Calculated properties

r2SCAN predicts that bcc Mo symmetric tilt Σ9 (221)/[1-10] GB with W solute (preferred segregation site, areal solute density 1/0.89 nm⁻²) has a nearest Mo neighbour distance from the W solute of 2.72 Å, a net Bader charge of the W solute of -0.15 e and a volume of the Voronoi polyhedron around the W solute of 15.7 Å³.